(0001)-oriented α-Al2O3 with a hydroxylated surface, 15.3 bridge-bonded OH per nm², reaction O-H* + (O)2AlEt* → (O)3Al* + C2H6 (later ligand exchange; following O-H* + AlEt3 → O-AlEt2* + C2H6 and then O-H* + O-AlEt2* → (O)2AlEt* + C2H6; the grafted Al is bonded to one Al, two O and one OH of the surface), A = 1.37 nm² per surface cell | RPBE//r2SCAN+rVV10 (remark: not checked against measurements) | reaction energy ΔE_r to the isolated products: 1.32 eV | ΔE_r at the best site identified, products at infinite separation: 0.99 eV
gas-phase dissociative electron attachment e⁻ + Mo(NtBu)2(NMe2)2 → Mo(NtBu)2(NMe2)⁻ + NMe2 | PBE0-D3(BJ)//ωB97X-D3(BJ) (remark: not checked against measurements) | thermochemical threshold at 0 K: 2.13 eV
amorphous In-Ga-Zn oxide (In:Ga:Zn = 5:1:6), In atom (bonded to 6 O; 3.87 Å from the defect) at interstitial H (charge -1; as H on metal; nearest metals Zn at 1.7 Å, Zn at 1.8 Å, In at 2.6 Å, In at 2.9 Å and Ga at 3.0 Å) | r2SCAN (remark: not checked against measurements; a learned potential made the glass; usually not the lowest form at this charge; without the cell's charged background, about 0.2 eV higher per unit of positive charge; with the core hole its sign may differ) | initial-state indium 1s core-electron binding energy minus its mean value in the film without defects: -0.32 eV | change in the atom's initial-state In 1s binding energy on introducing the defect: 0.20 eV
HNMe2 adsorbed on β-Si3N4(0001) with 6.0 OH and 6.0 NH per nm², coverage 0.67 per nm², intact | RPBE-D3//r2SCAN+rVV10 (remark: not checked against measurements; the surface is metastable, as it has a lower form) | adsorption energy (negative if bound): -0.81 eV
bare W(110) surface, Si atom (in C6H15NSi; bonded to 2 H and N, and to 3 W of the surface) of reacted SiH3(NiPr2) (split into C6H16NSi (on W) and H (on W)), 0.88 nm⁻² coverage | r2SCAN ΔSCF on r2SCAN+rVV10 geometries (remark: its lab check passed, but had no case like this; other products may be lower) | Si 2p3/2 binding energy (referenced to the Fermi level, calibrated to one measured line): 100.39 eV
aqueous-phase scission of the germanium–tin bond in GeH3-SnH3 (a molecular model for GeSn) by the HF2⁻ ion, 1 M etchant, +3 explicit H2O, direct reaction, no adduct formed | ωB97M-V/C-PCM//B3LYP-D4 (remark: this method missed its lab check) | Gibbs free energy of the reactant complex relative to the separated reactants at 25 °C: 40.0 kJ mol⁻¹ | Gibbs energy of the first intermediate relative to the separated reactants (with the bond broken and a new group on the center, 25 °C): 113.0 kJ/mol | G(INT2) − G(separated reactants) at 25 °C (bond broken, new group on the center): 109.5 kJ mol⁻¹ | ΔG(separated reactants → H-transfer TS3) at 25 °C: 116.0 kJ mol⁻¹ | Gibbs free energy change from the separated reactants to the product complex at 25 °C: 48.6 kJ mol⁻¹
monoclinic ZrO2 [P21/c], Ge on Zr's site next to a vacancy of O, charge +2, on the O site with 3 Zr at 2.05 to 2.16 Å, atom: Ge with 5 O at 1.81 to 2.23 Å, part of the defect | HSE06 ΔSCF on r2SCAN geometries (remark: such values missed their lab check) | Ge 2p XPS chemical shift vs. Ge on the Zr site (q = 0): 0.61 eV
trigonal W2C [P-31m], H interstitial migration, tunnelling ignored, direction of most rapid transport, along the (001) planes, exposed to 1 bar of H2 gas, dilute limit assumed, formation of compounds disregarded | PBEsol + harmonic transition-state theory on rescaled r2SCAN geometries and vibrations (remark: not checked against measurements; reaching this path from the most stable site may cost more) | log₁₀[Φ/(atoms m⁻¹ s⁻¹)] at 100 °C: 7.5 | log₁₀[Φ/(atoms m⁻¹ s⁻¹)] at 400 °C: 12.5 | log₁₀[Φ/(atoms m⁻¹ s⁻¹)] at 800 °C: 14.9